First-principles data

At the DFT-PBEsol level, HfAuGa (F$\bar{4}$3m) shows a Δn (n$_e$ − n$_o$) of 0.000.
At the DFT-PBEsol level, LiLuPdGe (F-43m) shows a Δn (n$_e$ − n$_o$) of 0.000.